We ran r²SCAN with HSE06 band edges on Cu-site Ho in KCuZrS3 (Cmcm) (defect formation energy minimized over growth conditions) (remark: further charges may be stable) and found that its defect formation enthalpy with the Fermi energy at midgap is 2.13 eV.
When S-site N in AgAlSeS (Cc) (defect formation energy minimized over growth conditions) is calculated with r²SCAN with HSE06 band edges (remark: further charges may be stable), the defect formation enthalpy with the Fermi energy at midgap is 1.98 eV.